DFT results

hybrid DFT (HSE06) run on LiNbWO6 (space group No. 113), neutral W-on-Li antisite, 36-atom cell, from the pure elements (remark: doubtful: it includes the strain energy of another functional's geometry) finished: defect formation enthalpy ΔHf = 4.26 eV
DFT (PBEsol) run on V3Ru4Zn (11-20) (space group No. 166), 8.4 Å film finished: DOS within ~0.2 eV of EF = 0.813 states/eV per atom
r²SCAN+SOC run on Sc5Sn2Sb (space group No. 140), neutral Sc vacancy defect (11-fold site), 32-atom cell, from the pure elements (remark: doubtful: it includes the strain energy of another functional's geometry) finished: defect formation enthalpy ΔHf = 1.52 eV
hybrid DFT (HSE06) run on ordered AlP0.75As0.25 (space group No. 156), Si-on-As substitution, 1 in 4 (remark: doubtful) finished: calculated maximum gap around the Fermi energy = 1.676 eV, total spin moment ms of the cell = 0.000 μ_B, largest single-site spin moment (m_max) = 0.000 μ_B
DFT (r2SCAN) run on orthorhombic CZSiS, As-on-S substitution (site 1 of 3), 1 in 16 finished: total spin moment ms of the cell = 0.991 μ_B, largest single-site spin moment (m_max) = 0.179 μ_B
DFT (r2SCAN) run on Zr4AuC2As (space group P-6m2), Ta substituting for Zr (site 2 of 2), 1 in 16 finished: DOS within ~0.4 eV of EF = 0.489 states/eV per atom
rMS-RPBEl run on ZrTiN (space group C2/m) finished: DOS within ~0.2 eV of EF = 0.802 states/eV per atom
hybrid DFT (HSE06) run on Mg5YAg6 (001) (space group No. 10), 7.1 Å film finished: calculated E_gap = 0.00 eV
DFT (PBEsol) run on La4BiAs2 (space group No. 11), neutral Ne interstitial, 28-atom cell finished: DOS within ~0.4 eV of EF = 0.729 states/eV per atom
mBEEF run on Y3PdCu2 (110) (space group No. 123), 7.3 Å film finished: E_vac − EF = 3.27 eV
SevenNet-0 (machine-learned potential) run on Ruddlesden-Popper Sr2TiO4 (space group I4/mmm), (100) surface, 3.9 Å film finished: specific surface energy = 0.73 J/m²
DFT (r2SCAN) run on CaCu2P2 (space group No. 129) finished: lattice parameter a = 4.018 Å, lattice constant c = 9.749 Å, theoretical density = 4.835 g/cm^3, average nearest-neighbor distance = 2.483 Å, shortest interatomic distance d_min = 2.302 Å
MACE-MPA-0 (machine-learned potential) run on WRh4Pt4 (space group No. 139) (remark: without LO-TO splitting) finished: highest phonon wavenumber at q = 0 (without LO–TO splitting) = 195 1/cm
hybrid DFT (HSE06) run on beta-NaFeO2-type magnesium silicon nitride, Cl-on-N substitution (site 2 of 2), 1 in 16 finished: lattice parameter a = 5.384 Å, b = 6.556 Å, lattice constant c = 5.063 Å, avg. dopant–NN distance (2 neighbors) = 2.283 Å, ΔV_atom/V_atom = 5.667 %
DFT (LDA) run on VSnS4 (space group No. 13) finished: magnetization M = 0.15 μB per atom
hybrid DFT (HSE06) run on Sr2Pd5P2 (space group No. 123) finished: DOS within ~0.4 eV of EF = 0.288 states/eV per atom